DFT results

| Formula | Case | Functional | Remark | Result |
|---|---|---|---|---|
| In in place of one Nb atom 4.1 Å below the Si-terminated NbSi2(10-12) surface | - | BEEF-vdW on rescaled rev-vdW-DF2 geometries | the same calculation in rev-vdW-DF2 missed its lab check on pure metals | substitution energy E_sub with InH3 gas minus 3/2 H2 as the In reservoir and solid Nb as the Nb reservoir 2.37 eV |
| I-substituted tetragonal MoSi2(112) (Si-terminated, one Si → I, site depth 4.4 Å) | - | rev-vdW-DF2 | this method missed its lab check on pure metals | substitution energy of I for Si (I referenced to gas-phase HI minus ½ H2, Si to solid Si) 3.58 eV |
| Sb substituting for one Si atom at a depth of 4.4 Å in Si-terminated C54 TiSi2(111) | shortest axis a, longest axis c | r2SCAN+rVV10 on rescaled rev-vdW-DF2 geometries | the same calculation in rev-vdW-DF2 missed its lab check on pure metals; the clean surface is partly reconstructed | substitution energy E_sub with SbH3 gas minus 3/2 H2 as the Sb reservoir and solid Si as the Si reservoir -0.16 eV |
| substitutional F at the Ni site 3.8 Å below the Si-terminated NiSi2(111) surface | F moves off-site on relaxation | r2SCAN+rVV10 on rescaled rev-vdW-DF2 geometries | the same calculation in rev-vdW-DF2 missed its lab check on pure metals | energy to replace nickel with fluorine, using ferromagnetic solid nickel and gas-phase HF minus ½ H2 as reservoirs 3.60 eV |